First-principles data

Compound; Case; Method; Remark; Result
C on O's site with added H near the interface of amorphous Al2O3 on amorphous InGaZnO4; 6.9 Å into the amorphous InGaZnO4 from interface 1; HISS; "one site in one model; one charge is only metastable; the glass itself may hold the carrier; the passivant doesn't stay bonded at the defect; includes a wider rearrangement of the stack; an unsure charge correction; its depth differs with its charge; the same calculation in HSE06 missed its lab check"; trap energy E_T − E_V for the +7/+5 transition, with respect to the a-InGaZnO4 valence band 3.92 eV
N on O's site with added H near the interface of amorphous SiO2 on amorphous InGaZnO4 (model 2); 6.4 Å into the amorphous InGaZnO4 from interface 1; HISS; "one site in one model; a metastable level in HSE06; the glass itself may hold the carrier; the defect moves or rebonds away from this site; an unsure charge correction; its depth differs with its charge; the same calculation in HSE06 missed its lab check"; trap energy E_T − E_V for the +4/+2 transition, with respect to the a-InGaZnO4 valence band 2.62 eV